Simulation summary

crystal & case & functional & remark & result \\
\hline
a C dangling bond (backed by three Si) with added Cl near the interface of Al2O3 on 4H-SiC(0001) & 1.0 Å into the 4H-SiC from interface 2, the C face, (000-1), of 4H-SiC against Al2O3 & TASK & one site in one model; a metastable level in HSE06; a lower structure may be missing; includes a wider rearrangement of the stack; the carrier is trapped on other atoms nearby; the same calculation in HSE06 missed its lab check & defect level (0/-1) above EV of 4H-SiC 0.65 eV \\
N/H anion-codoped Pca21 HfO₂, N on 1.56% and H on 1.56% of the anion sublattice & no applied stress or strain, modeled with a Hf₃₂O₆₂NH cell & DFT (r2SCAN) & not checked against measurements & a 5.243 Å; cell length b 5.029 Å; lattice parameter c 5.065 Å \\